Formula, Symmetry, Case, Theory, Remark, Result
Zn₆S₂Te₃Se, #1, -, DFT-PBEsol, -, atomic volume 23.7 Å³/atom
CrRu₂Zn, #123, "(110) surface, 8.1 Å thick film", MACE-MPA-0 (machine-learned potential), -, E_surf 2.17 J/m²
Y₂GeCl₂, #164, "freestanding sheet, 1L nanosheet", HSE06+D3, -, cleavage energy 0.17 J/m²
Pd3Te2, R32, "(0001) surface, 5.3 Å film", HISS, -, electron work function 4.88 eV
α-AlF3, R-3c, "Cl substituting for F, 1 in 24", DFT-PBEsol, -, energy of substitution 3.79 eV
WMoPt₄, #123, -, DFT-PBEsol, -, ΔEf -0.34 eV/atom
hafnium diboride, #164, "Mg_Hf center, 1 in every 18 substituted", r2SCAN+SOC, -, density of electronic states g(E) within roughly 0.4 eV on either side of the Fermi level 0.071 states/eV per atom
InSb₂S₄F, -, "Ge_Sb center (5-fold site) in a sheet, 1 in every 8 substituted", r2SCAN+D3(BJ)-ATM, -, energy of substitution 0.62 eV
L21 YAg₂In, -, "(110) surface, 9.7 Å thick film", MS-PBEl, -, electron work function 3.75 eV
Ni2Se3, R-3c, "neutral Se interstitial, 30-atom cell, Ni-rich", DFT (r2SCAN), -, E_form 3.16 eV
Hf5VAg4, Cmmm, -, hybrid DFT (HSE06), doubtful: the cell and its end members may not have kept one structure, mixing energy relative to V₃Ag₂ and Hf₃Ag₂ in the I4/mmm structure -71.23 meV/atom
MgHfAs₂, #160, "Bi_As center (site 1 of 2), 1 in every 32 substituted", DFT (r2SCAN), -, density of electronic states g(E) within roughly 0.4 eV on either side of the Fermi level 0.207 states/eV per atom
Fe₅Ni₆Si, #12, "neutral V_Ni center (next to 7 Fe, 4 Ni and 1 Si), supercell of 24 atoms", hybrid DFT (HSE06), -, density of electronic states g(E) within roughly 0.4 eV on either side of the Fermi level 0.324 states/eV per atom; spin polarization near the Fermi level -32.88 %; total magnetic moment per cell 37.12 μB; highest spin moment of any atom 3.294 μB
LiRuO₃, #161, "(11-20) surface, 5.0 Å thick film", DFT-PBEsol, -, E_surf 1.21 J/m²
La₃Zn₂Al, -, "film with its surfaces parallel to the (110) planes, around 13 Å in thickness", hybrid DFT (HSE06), -, density of electronic states g(E) within roughly 0.2 eV on either side of the Fermi level 0.576 states/eV per atom
ilmenite-type calcium tin oxide, -, "Si_Sn center, 1 in every 8 substituted", DFT (r2SCAN), -, cell parameter a 5.433 Å; unit-cell parameter c 15.28 Å; mean distance between the dopant and its 6 nearest neighbours 1.845 Å; volumetric strain based on volume per atom -2.635 %
Cd₅ZnTe₆, #23, "Sb_Te center (next to 3 Cd and 1 Zn), 1 in every 12 substituted", vdW-DF, -, calculated HOMO-LUMO gap 0.000 eV
NbIr, #11, "(001) surface, 19.5 Å thick film", DFT (r2SCAN), -, density of electronic states g(E) within roughly 0.2 eV on either side of the Fermi level 0.676 states/eV per atom
LiAlSi₂O₆, #21, "neutral Alᵢ center, supercell of 40 atoms", DFT-PBEsol, -, calculated widest band gap in the vicinity of the Fermi level 2.632 eV; calculated HOMO-LUMO gap 0.637 eV
Hf₄SSeTe₆, #6, -, B1WC, -, calculated widest band gap in the vicinity of the Fermi level 0.510 eV; calculated HOMO-LUMO gap 0.510 eV
CaRuSn, P4/nmm, "(100) surface, 9.0 Å film", DFT (LDA), -, density of electronic states g(E) within roughly 0.2 eV on either side of the Fermi level 0.673 states/eV per atom
Sn₈Si₇C, #1, "neutral V_Si center (site 3 of 7), supercell of 32 atoms", hybrid DFT (HSE06), -, density of electronic states g(E) within roughly 0.4 eV on either side of the Fermi level 0.139 states/eV per atom
TiV₂N, #129, "(100) surface, 6.0 Å thick film", DFT (r2SCAN), -, density of electronic states g(E) within roughly 0.2 eV on either side of the Fermi level 1.019 states/eV per atom
Y₂MnGa₃, #194, "(10-10) surface, 9.5 Å thick film", hybrid DFT (HSE06), -, net spin moment 0.64 μ_B/atom